Calculated properties

RbInTi2O6 in I-42m, at 4 GPa by PBE => unit cell dimension a 5.457 angstrom, c 7.827 angstrom, theoretical density 5.586 g/cm³, average nearest-neighbor distance ⟨d_NN⟩ 2.075 angstrom, mean bond length between the Ti site and its 6 nearest neighbours 1.992 angstrom
WMo in Imma, starting space group Imma by PBEsol => unit cell dimension a 3.140 angstrom, b-axis lattice constant 4.445 angstrom, c 8.892 angstrom, theoretical density 14.98 g/cm³, average nearest-neighbor distance ⟨d_NN⟩ 2.720 angstrom, minimum W–neighbor distance d_min 2.720 angstrom